Simulation summary

K3SbSe4 (R3c, no. 161), H at an interstitial site; r²SCAN+rVV10, against HSE06's band edges; defect's deepest level, from the nearer band edge: 1.04 eV; defect's donor level, below the conduction-band bottom: 1.04 eV; interstitial hydrogen's acceptor level above the valence-band top: 1.43 eV
RbGeI3 (P212121, no. 19), H at an interstitial site; r²SCAN+rVV10, against HSE06's band edges; defect's deepest level, from the nearer band edge: 1.06 eV; defect's donor level, below the conduction-band bottom: 1.75 eV; interstitial hydrogen's acceptor level above the valence-band top: 1.06 eV
Pb2OF2 (P42/nmc, no. 137), Tl substituting for Pb; r²SCAN, against HSE06's band edges; defect's deepest level, from the nearer band edge: 1.37 eV; defect's donor level, below the conduction-band bottom: 2.47 eV; dopant's acceptor level above the valence-band top: 1.37 eV
CsCl-type TlBr (Pm-3m), Se on Br's site; r²SCAN+rVV10, against HSE06's band edges; defect's deepest level, from the nearer band edge: 0.79 eV; dopant's acceptor level above the valence-band top: 0.79 eV
NaCl-type BaPo, K substituting for Ba; r²SCAN+rVV10, against HSE06's band edges; defect's deepest level, from the nearer band edge: 0.09 eV; defect's donor level, below the conduction-band bottom: 2.06 eV; dopant's acceptor level above the valence-band top: 0.09 eV